DFT results

r2SCAN shifted to the HSE06 gap run on gadolinium yttrium oxide GdYO₃ in Pnma, No. 62 finished: refractive index at 589 nm (along a) = 2.04, refractive index at 589 nm (along b) = 1.99, refractive index at 589 nm (along c) = 2.04